Calculated properties

LaZnAl [No. 12], (110) facet, 11.8 Å thick | hybrid DFT (HSE06) | density of states within about 0.2 eV of the Fermi level 0.464 states/eV per atom
TaNbVC2 [R3m], Si substituting for C (next to 3 Ta and 3 V), 1 in 14 | r2SCAN+SOC (remark: doubtful: it includes the strain energy of another functional's geometry) | substitution energy 3.2 eV